Compound; Case; Functional; Remark; Ga 2p3/2 BE (vs. E_vac of the adsorbate-free surface, one-point calibration to experiment) [eV]
OH-terminated β-Ga2O3(010) with 5.8 terminal and 5.8 bridging hydroxyls per nm²; "surface Ga atom (bonded to 4 O, and to N of the adsorbate; 1.9 Å below the adsorbate-free surface's top heavy atom) beside the adsorbed product of the step O-Sn(NMe2)3* + H2O → O-Sn(NMe2)2(OH)* + HNMe2 (earlier: Sn(NMe2)4 binds at O-H and loses NMe2 as HNMe2), at a coverage of 0.73/nm²"; PBEsol ΔSCF on r²SCAN+rVV10 geometries; "its lab check passed, but had no case like this; its calibration, in a metal, may not carry over; the product may have lower forms"; 1122.29